DFT results

r2SCAN meta-GGA predicts that LiMoIr6 (space group Pmm2) has a mass per unit volume of 18.52 g/cm³, a formation energy with respect to competing phases of 84 meV per atom, a crystal binding energy relative to isolated atoms of 6.44 eV/atom and a DOS at the Fermi level of 0.73 per eV per atom. r2SCAN meta-GGA predicts that ThPtGe (space group F-43m) has a mass per unit volume of 11.43 g/cm³, a formation energy with respect to competing phases of 110 meV per atom and a crystal binding energy relative to isolated atoms of 6.25 eV/atom.